{"compound": "hexagonal Ti2Bi2PoS4", "space_group": "P-6m2, No. 187", "method": "r2SCAN+D4", "plasmonic figure of merit −ε′/ε″ at 633 nm": 0.00, "reflectance at 633 nm [%]": 47, "flat-surface solar absorptance [%]": 43, "visible light transmittance of a film 10 nm thick [%]": 37}
{"compound": "hexagonal YLi2S2", "space_group": "P63/mmc, No. 194", "method": "r2SCAN+rVV10", "plasmonic figure of merit −ε′/ε″ at 633 nm": 0.00, "reflectance at 633 nm [%]": 25}
{"compound": "α-dititanium trioxide", "method": "r2SCAN+rVV10", "plasmonic figure of merit −ε′/ε″ at 633 nm": 0.51, "reflectance at 633 nm [%]": 57, "633 nm reflectivity contrast between light polarizations [points]": 1}
{"compound": "trigonal Ti2Bi2S5", "space_group": "P-3m1, No. 164", "method": "r2SCAN+D4", "plasmonic figure of merit −ε′/ε″ at 633 nm": 0.00, "reflectance at 633 nm [%]": 49, "flat-surface solar absorptance [%]": 46, "visible light transmittance of a film 10 nm thick [%]": 27}